TaF5 on OH/H-terminated Si(100)-(2×1), one of each per dimer, with the OH groups all on one side of the dimer row, coverage 0.85 per nm², intact / HSE06-D3//r2SCAN+rVV10 (remark: not checked against measurements; counts from the monomer, though the vapour can be largely dimers) / adsorption energy (negative if bound) -1.50 eV
amorphous In-Ga-Zn-O (In:Ga:Zn = 3:2:1), metal with the most spin at an O vacancy (charge +1) / r2SCAN (remark: not checked against measurements; a learned potential made the glass; this method's Ga and In couplings were 30 to 70% too small in two measured radicals; the isotropic part lacks core polarization; such forms are almost never the stable ones; most sites may ionize in a larger cell) / isotropic ¹¹⁵In hyperfine coupling (mean over 8 sites where that is In) 2802 MHz / isotropic ¹¹⁵In hyperfine coupling (lowest of 8 sites where that is In) 1672 MHz / isotropic ¹¹⁵In hyperfine coupling (highest of 8 sites where that is In) 4391 MHz / scatter (1σ) of the isotropic ¹¹⁵In hyperfine coupling (over 8 sites where that is In) 863 MHz / isotropic ¹¹⁵In hyperfine coupling (mean over the 5 sites where it's bonded to 4 O) 2718 MHz / isotropic ¹¹⁵In hyperfine coupling (mean over the 3 sites where it's bonded to 5 O) 2942 MHz
freestanding 6-cation-layer (001) slab cleaved from bulk C2/m β-Ga2O3, indexed on a 12.2 × 3.0 × 5.8 Å cell, 2×1 cell, with 4 HF taken up on each face per 37 Å² cell / r2SCAN+rVV10 (remark: not checked against measurements) / mean cation Bader charge in cation layer 1 (counted from the surface, mean of both faces) 2.00 e / mean cation Bader charge in cation layer 2 (counted from the surface, mean of both faces) 1.95 e / mean cation Bader charge in cation layer 3 (counted from the surface, mean of both faces) 1.95 e
NiSi(010) surface step H2O(ad) → OH(ad) + H(ad) (Ni/Si-terminated, cell edges b < a < c) / harmonic transition-state theory on RPBE//rev-vdW-DF2 / log10 of the forward rate constant in s⁻¹ (200 °C) 12.0 / log10 of the forward rate constant in s⁻¹ (300 °C) 12.1 / log10 of the forward rate constant in s⁻¹ (400 °C) 12.3 / log10 of the backward rate constant in s⁻¹ (300 °C, per site at unit coverages) 2.4 / log10 of the reaction probability per collision from the gas (300 °C) -2.7
hcp Ru Σ7 (21-30)[0001] symmetric tilt GB with Mg at the boundary, substituting for Ru, 3.28 solute atoms per nm² / PBEsol + Landauer transport (remark: the same calculation in r2SCAN missed its lab check on pure metals' clean boundaries; may not be converged) / specific resistance added to the clean boundary's 0.259 fΩ m² / specific resistance 0.839 fΩ m² / mean electron reflection probability 55.0 % / Landauer conductance per area 0.6557 ×10¹⁵ S/m²
Ga0.75Sc0.25N in the wurtzite structure with 4.17% of its cations and 4.17% of its nitrogen atoms removed to form compensating vacancies, stress-free, one quasi-random Ga34Sc12N46 cell / r2SCAN+rVV10 / volume per cation site 23.72 Å³ / c/a ratio 1.610 / mean internal parameter u 0.3775
CoAl (space group Pm-3m), slip by [001] on (110), under 3% compressive strain along the plane's normal, counting the work against that constant stress / r2SCAN / slip vector length 2.823 Å
monoclinic HfO2 (space group P21/c), interstitial Ni, charge -1, spin 1/2, about C1 symmetry, nucleus: Hf with 7 O at 2.04 to 2.29 Å, 4.24 Å from the atom with the most spin / DD-PBE0 on HSE06 geometries (remark: hardly checked against measurements for such a metal; this charge is never the stable one; the orbital term is left out, and may be large; the isotropic part lacks core polarization) / isotropic ¹⁷⁷Hf hyperfine coupling a 43.5 MHz / axial ¹⁷⁷Hf hyperfine coupling b (A∥ = a + 2b) 1.13 MHz
intermetallic Nb2Be17 (space group R-3m), r2SCAN structure / r2SCAN with spin–orbit coupling + Boltzmann transport with a constant mean free path (remark: the same calculation in r2SCAN missed its lab check) / apparent carrier density from the size of the mean Hall coefficient at 295 K 2.09 ×10²² cm⁻³ / Hall mobility at 295 K per nm of mean free path 1.96 cm²/(V s)
amorphous gallium zinc oxide with an atomic Ga:Zn ratio of 1:1, Zn atom (neighbours O at 1.88, 1.99 and 2.38 Å; nearest metal Ga at 3.11 Å; 1.89 Å from the defect) with the most spin in its sphere at an O vacancy (charge +1; the missing O was bonded to 1 Ga and 3 Zn; nearest metals Zn at 1.9 Å, Zn at 2.0 Å, Zn at 2.1 Å, Ga at 2.1 Å and Ga at 3.2 Å) / LAK on r2SCAN geometries (remark: a learned potential made the glass; this form is never the stable one in HSE06) / net s spin on the atom (in its PAW sphere) 0.085 electrons / net p spin on the atom (in its PAW sphere) 0.054 electrons / net d spin on the atom (in its PAW sphere) 0.001 electrons
copper dialuminide (space group I4/mcm), Hf dopant on a Cu site (Hf_{Cu}) / RPBE on r2SCAN geometries (remark: not checked against measurements) / solution energy (against bulk Hf and bulk Cu) 1.65 eV
B4C (space group Cm), interstitial Al, in the growth that favours it most, with chemical potentials relative to the elements of -0.17 eV for Al / r2SCAN with HSE06 band edges (remark: a lower state may be missing; not checked against measurements) / formation energy with Fermi level in mid gap 5.90 eV
organosilicate glass (SiCOH) with two methyl groups to three Si (modelled as Si27C18O45H54), reaction Si-CH3 + CH3OH → Si-OCH3 + CH4 of one molecule with one Si-CH3 bond, at one 1.83 Å bond picked as typical, with the attacked Si bonded to 3 O and 1 C, and the leaving C to 3 H and 1 Si at angles of 108°, 111° and 113° to the bond / r2SCAN+rVV10 (remark: the glass is a bond-switching model) / zero-point correction to the energy of the molecule beside the bond before it reacts (relative to the free gas and the empty glass) 0.08 eV / zero-point correction to the transition-state energy (relative to the free gas and the empty glass) -0.07 eV / zero-point correction to the reaction energy (from the free gas and the empty glass, with the by-product removed to the gas) -0.02 eV
the reaction CH3NC(CH3)NCH2* → CH3NC(CH3)NCH* + H* on Ni(111) / harmonic transition-state theory on r2SCAN+rVV10//rev-vdW-DF2 (remark: the same calculation in rev-vdW-DF2 missed its lab check on barriers) / log10 of the forward rate constant in s⁻¹ (200 °C) 8.2 / log10 of the forward rate constant in s⁻¹ (300 °C) 9.1 / log10 of the forward rate constant in s⁻¹ (400 °C) 9.8 / log10 of the backward rate constant in s⁻¹ (300 °C, per site at unit coverages) 7.8 / log10 of the reaction probability per collision from the gas (300 °C) 0.0
gas-phase dissociative electron attachment e⁻ + TiCl3(StBu) → TiCl3 + StBu⁻ / PBE0-D3(BJ)//ωB97X-D3(BJ) (remark: not checked against measurements) / thermochemical threshold energy at 0 K 0.79 eV
amorphous In-Ga-Zn-O (In:Ga:Zn = 2:1:1), Ga atom (bonded to 4 O; 2.43 Å from the defect) at interstitial H (charge -1; as a hydroxyl; nearest metals Ga at 2.4 Å, In at 2.5 Å, In at 2.6 Å, Zn at 2.7 Å and In at 3.0 Å) / r2SCAN (remark: such values missed their lab check; a learned potential made the glass; it may ionize in a larger cell; metals trap two of the electrons, and in HSE06 such forms are almost never as stable as charge +1) / quadrupole coupling C_Q of ⁷¹Ga 13.4 MHz / field-gradient asymmetry η 0.85
amorphous Al2O3 with 7.2 OH per nm², reaction Ru(tmm)(CO)3 → Ru(tmm)(CO)2* + CO (Ru(tmm)(CO)3 = tricarbonyl(trimethylenemethane)ruthenium), 1.11 nm² cell, gas at 10 Pa / transition-state theory on rev-vdW-DF2//r2SCAN+rVV10 (remark: not checked against measurements; one patch of a glass that a learned potential made; the slab has a lower form) / Arrhenius activation energy of desorption of the gaseous product (250 °C) 0.20 eV / log10 of the rate constant of desorption of the gaseous product in s⁻¹ (250 °C) 12.6
electron-induced cleavage of a free RhCl(PF3)2 molecule into neutral RhCl(PF3), the PF3⁺ fragment ion and 2 outgoing electrons / ωB97M-V//ωB97X-D3(BJ) (remark: not checked against measurements; a ground state's spin is unsure) / thermochemical threshold energy at 0 K 13.23 eV
amorphous ZrSiO4, reaction Si-O + H2O → Si-OH + H-O of one molecule with one Si-O bond, at one 1.67 Å bond picked for a low transition state, with the attacked Si bonded to 4 O, and the leaving O to 1 Si and 2 Zr at angles of 98° and 105° to the bond, before the molecule comes / r2SCAN+rVV10 (remark: a learned potential made the glass) / Bader charge of the attacked Si 3.22 e / Bader charge of the leaving O -1.48 e
Al adatom on freestanding pristine 1H-MoS2 monolayer, biaxially stretched by 6%, where it lands / r2SCAN+rVV10 (remark: this method missed its lab check) / distance from the sheet's mid-plane 3.18 Å
In,Ta-codoped polar orthorhombic ZrO2 (Pca2₁) with 6.25% In and 6.25% Ta on the cation sites, stress-free, one quasi-random Zr28In2Ta2O64 cell, uniform polarization reversal with oxygen crossing the cation planes, through Pbcm / r2SCAN+rVV10 / mean travel of the anions relative to the cations 0.699 Å / effective charge of an anion over its travel -2.02 e
gas-phase fragmentation of the TiHCl⁻ anion to TiCl⁻ and atomic hydrogen / ωB97M-V//ωB97X-D3(BJ) (remark: not checked against measurements; a ground state's spin is unsure) / dissociation energy at 0 K 2.59 eV
process Al(Me-amd)(C2H5)2_ad → Al(Me-amd)(C2H5)_ad + C2H5_ad on the Al/Sc-terminated Al3Sc(111) slab, Me-amd: N,N'-dimethylacetamidinate / harmonic transition-state theory on RPBE//rev-vdW-DF2 / log10 of the backward rate constant in s⁻¹ (300 °C, per site at unit coverages) 2.5 / log10 of the reaction probability per collision from the gas (300 °C) -18.1
Ru(CO)4* on Al-terminated RuAl(100) / optB88-vdW//rev-vdW-DF2 (remark: the same calculation in rev-vdW-DF2 missed its lab check) / adsorption energy (negative if bound) -3.11 eV / formation energy (against Ru(s), CH4(g), H2O(g) and H2(g)) 5.47 eV
amorphous In2O3, In atom (neighbours O at 2.08, 2.09, 2.12, 2.28 and 2.38 Å; nearest metal In at 3.29 Å; 4.12 Å from the defect) at an O vacancy (charge +1; the missing O was bonded to 4 In; nearest metals In at 1.9 Å, In at 2.2 Å, In at 2.3 Å, In at 2.6 Å and In at 3.6 Å) / HSE06 on r2SCAN geometries (remark: a learned potential made the glass; it may ionize in a larger cell; this form is never the stable one in HSE06) / net s spin on the atom (in its PAW sphere) 0.007 electrons / net p spin on the atom (in its PAW sphere) 0.000 electrons / net d spin on the atom (in its PAW sphere) 0.001 electrons
Ru adatom on pseudomorphic 2 ML Cu/Rh(111) / transition-state theory on RPBE (remark: not checked against measurements; the search for paths was incomplete; the added element's arrangement is assumed; the prefactor is assumed, and may be tenfold off) / rate per path of exchange with a surface atom (25 °C) 150000 s⁻¹ / rate per path of exchange with a surface atom (100 °C) 6.5e+06 s⁻¹ / rate per path of exchange with a surface atom (250 °C) 5e+08 s⁻¹ / rate per path of exchange with a surface atom (400 °C) 6e+09 s⁻¹
surface reaction Si3H8_ads → SiH3SiH2_ads + SiH3_ads at the Co/Si-terminated (100) surface of CoSi / RPBE//rev-vdW-DF2 (remark: an adsorbate has partly split; it probably has a faster way to split) / activation barrier from the adsorbed reactant 0.44 eV
TiP-type ZrAs (space group P63/mmc), r2SCAN structure / r2SCAN / ballistic conductance per area (across the (0001) plane) 0.219 ×10¹⁵ S/m² / ballistic conductance per area (across the (10-10) plane) 0.300 ×10¹⁵ S/m² / ballistic conductance per area (across the (11-20) plane) 0.306 ×10¹⁵ S/m² / ballistic conductance per area (across the (10-11) plane) 0.296 ×10¹⁵ S/m²
β-silicon nitride, N self-interstitial (N_{i}), net spin 1 μB at charge 0 and 0 μB at charge -1, in a metastable form at charge 0 / DD-r2SCAN (remark: such values missed their lab check) / emission width at 0 K (electron capture at charge 0) 0.70 eV / emission width at 0 K (hole capture at charge -1) 0.65 eV
titanium disilicide (space group Fddd), C54 structure, axes b < a < c, in compression along [001], other stresses relaxed / r2SCAN / stiffness of the softest long-wavelength acoustic wave (at 10% compressive strain) 43.6 GPa / stiffness of the softest long-wavelength acoustic wave (at 14% compressive strain) 11.3 GPa
α-quartz SiO2(0001) slab at a geminal hydroxyl coverage of 9.7 OH/nm², etch step (*O)2SiF2 + CH3F(g) → (*O)SiF3 + *OCH3 (CH3F breaking the Si-O back bond), 1.44 nm² cell / transition-state theory on HSE06-D3(BJ)//r2SCAN+rVV10 (remark: r2SCAN+rVV10 missed its lab check on barriers) / log10 of the rate of crossing the barrier in s⁻¹ (from the gas at 1 Torr, per free site, 25 °C) -51.6 / log10 of the rate of crossing the barrier in s⁻¹ (from the gas at 1 Torr, per free site, 250 °C) -28.9 / log10 of the rate of crossing the barrier in s⁻¹ (from the gas at 1 Torr, per free site, 600 °C) -16.6 / log10 of the rate constant of crossing the barrier in s⁻¹ (from the adsorbed state, 25 °C) -48.1 / log10 of the rate constant of crossing the barrier in s⁻¹ (from the adsorbed state, 250 °C) -23.0 / log10 of the rate constant of crossing the barrier in s⁻¹ (from the adsorbed state, 600 °C) -9.6
elementary step HCOOH* → HCOO* + H* on O-covered Mo(110) with 6.2 preadsorbed O atoms per nm², 1.12 nm² cell / harmonic transition-state theory on r2SCAN+rVV10//rev-vdW-DF2 (remark: the same calculation in rev-vdW-DF2 missed its lab check on clean surfaces' barriers; the barrier may be too high, as the path starts above the reactants' lowest state) / log10 of the backward rate constant in s⁻¹ (300 °C, per site at unit coverages) -1.4